DFT results

Task: estimate the r2SCAN meta-GGA result for a (100) slab of NiAu$_{2}$In (~8 Å thick ({110} of the parent tetragonal lattice)).
Answer: theoretical energy gap 0.00 eV

Task: estimate the r2SCAN meta-GGA result for the (001) surface of ScTi3 (space group Pmmn) (5.2 Å film).
Answer: theoretical energy gap 0.00 eV

Task: estimate the DFT (PBEsol) result for the Au$_{5}$Zn$_{2}$Al$_{2}$ (010) surface (space group C2/m) (slab thickness = 4.4 Å).
Answer: theoretical energy gap 0.00 eV

Task: estimate the HSEsol result for the Ag$_{2}$HgSiS$_{3}$Te (010) surface (space group Cm) (slab thickness = 7.9 Å).
Answer: theoretical energy gap 2.29 eV

Q: What does DFT (PBEsol) give for the Au$_{5}$Ag$_{4}$ (100) surface (space group I4/mmm) (slab thickness = 17.3 Å)?
A: The theoretical energy gap is 0.00 eV.

Task: estimate the HSE06 hybrid DFT result for the V$_{3}$Mo (110) surface (space group Cmcm) (slab thickness = 9.8 Å).
Answer: theoretical energy gap 0.00 eV

Task: estimate the HSE06 hybrid DFT result for the (100) surface plane of shcherbinaite (vanadium pentoxide) (slab thickness = 7.1 Å).
Answer: theoretical energy gap 3.98 eV
As measured, bulk V2O5 (Pmmn) has a band gap of 2.2 eV.

Task: estimate the SCAN+rVV10 result for TaVIrCo2 (space group Cmmm).
Answer: theoretical energy gap 0.00 eV

Task: estimate the DFT (PBEsol) result for the (11-20) surface of Y2SnN (space group R-3m) (7.0 Å film).
Answer: theoretical energy gap 0.00 eV

Task: estimate the PBEsol+DMFT result for FeIr4Zn (space group P4/mmm) (remark: not the ground state).
Answer: theoretical energy gap 0.00 eV

Q: What does HISS give for CoNi$_{2}$Al$_{2}$ (space group I4/mmm)?
A: The theoretical energy gap is 0.00 eV.

Task: estimate the DFT (PBEsol) result for the Y$_{2}$PTe (11$\bar{2}$0) surface (space group R$\bar{3}$m) (slab thickness = 8.1 Å).
Answer: theoretical energy gap 0.00 eV

Task: estimate the HISS result for the Ta$_{5}$Mn$_{4}$Fe (110) surface (space group P4/mmm) (slab thickness = 4.3 Å).
Answer: theoretical energy gap 0.00 eV

Task: estimate the HSEsol result for the LaNi$_{2}$Ga (10$\bar{1}$0) surface (space group R$\bar{3}$m) (slab thickness = 12.0 Å).
Answer: theoretical energy gap 0.00 eV

Q: What does HSE06 hybrid DFT give for the (100) surface plane of calcium hexafluorotitanate (CaTiF$_{6}$) (space group C2/m) (slab thickness = 12.3 Å)?
A: The theoretical energy gap is 6.83 eV.

Task: estimate the r2SCAN meta-GGA result for the MnCo$_{5}$Ga$_{4}$ (110) surface (space group P4/mmm) (slab thickness = 4.0 Å).
Answer: theoretical energy gap 0.00 eV